Computed values

Crystal  Symmetry  Case  Method  Remark  Formation energy from the elements [eV/atom]  lab value
Rb3BrI2  P-3m1  -  MACE-MPA-0 (machine-learned potential)  -  -1.7  -
AlIn2Sb3  P-3m1  -  r²SCAN  -  0.0  -
Zn2Ge  Fm-3m  -  PBEsol  -  0.1  -
Nb2CP MAX phase  -  -  r²SCAN  -  -0.9  -
PbAg2Li  Fm-3m  -  PET-MAD-S 1.6 (machine-learned potential)  -  -0.1  -
ZrSiO4 (zirconium silicate)  F-43m  -  PBE  -  -3.0  ZrSiO4 (zircon, I41/amd): formation enthalpy -2033.4 kJ/mol (298 K)
SnHf3O8  Pmmm  -  r²SCAN  doubtful: it includes the strain energy of another functional's geometry  -3.3  -
ordered W0.5Mo0.5S1.5Se0.5  P3m1  -  MACE-MPA-0 (machine-learned potential)  doubtful: it includes the strain energy of another functional's geometry  -0.8  -
HfGeSi2O8  Imm2  -  PBE  -  -2.4  -
SiSn  P63mc  started as P63mc (form 2)  PBEsol  -  0.1  -
ZnMnNa2As2  P-4m2  -  PBE  -  -0.4  -
TiW5N6  P-31m  -  PET-OMat-S (machine-learned potential)  -  -0.5  -